Simulation summary

HSE06 ΔSCF on r2SCAN+rVV10 geometries predicts that a Ge atom (in GeH3; bonded to 3 H, and to O of the surface) of reacted GeH4 (split into GeH3 (on O) and H (on Zn)) on ZnO(101̄0) (wurtzite, clean surface) (adsorbed at a surface density of 0.75 × 10¹⁴ per cm²) (remark: its lab check passed, but had no case like this; a 3p hole stands in for the 3d one; other products may be lower) has a Ge 3d5/2 binding energy (referenced to the vacuum level of the adsorbate-free surface, calibrated to one measured line) of 36.61 eV.

PBEsol ΔSCF on r2SCAN+rVV10 geometries predicts that a surface Ge atom (bonded to 3 Ge, and to Zr of the adsorbate; 0.3 Å below the adsorbate-free surface's top heavy atom) beside the adsorbed product of the step Zr(NMe2)4 → Zr(NMe2)3* + NMe2* on bare Ge(100) p(2×2) surface with tilted dimers (adsorbed at a surface density of 0.78 × 10¹⁴ per cm²) (remark: its lab check passed, but had no case like this; a 3p hole stands in for the 3d one; the product may have lower forms) has a Ge 3d5/2 binding energy (referenced to the vacuum level of the adsorbate-free surface, calibrated to one measured line) of 33.55 eV and a Ge 3d5/2 CLS relative to the substrate component of -0.27 eV.